Computed values

When Zr on Sc's site in ScVO4 (space group Cmcm) (in the growth that favours it most) is calculated with r2SCAN with HSE06 band edges (remark: further charges may be stable), the E$_{form}$ (E$_F$ at midgap) is -0.46 eV.
We ran r2SCAN with HSE06 band edges on Be vacancy in BeSnAsP (space group I212121) (in the growth that favours it most) and found that its E$_{form}$ (E$_F$ at midgap) is 1.92 eV.
We ran r2SCAN+rVV10 with HSE06 band edges on V(Cu) in Cu₂HgSnTe₂Se₂ (space group C2) (under the most favorable growth conditions for the defect) and found that its E$_{form}$ (E$_F$ at midgap) is 0.28 eV.
We ran r2SCAN with HSE06 band edges on As on Se's site in Na2Se3 (space group Pnma) (site 4c at 0.38 0.25 0.2, in the growth that favours it most) and found that its E$_{form}$ (E$_F$ at midgap) is 0.94 eV.